RbMnGaF$_{6}$ in Imma was studied in PBE+U, where its lattice parameter a equals 7.474 angstrom, its unit-cell edge length b equals 7.551 angstrom and its c-axis length equals 10.57 angstrom.
ordered PbS$_{0.25}$Se$_{0.75}$ in P4/mmm was studied in DFT (LDA), where its ΔE$_{f}$ equals -0.54 eV/atom.
Within SevenNet-l3i5 (machine-learned potential), Na2OsSe4 in P-62m is found to have a softest optical mode frequency at q = 0 (negative if unstable) of 19.16 cm-1.
Within DFT (PBEsol), B2 NiMn in Pm-3m is found to have an electronic DOS in a window of about ±0.2 eV centered on the Fermi energy of 0.775 states/eV per atom, an average Fermi velocity of 3.334 10⁵ m/s, a spin polarization near the Fermi level of -64.74 %, a highest spin moment of any atom of 3.429 Bohr magnetons, a free-carrier plasma energy averaged over all directions of 5.589 eV and a mean ρ$_{0}$ × λ over crystal directions of 7.666 10⁻¹⁶ Ω m².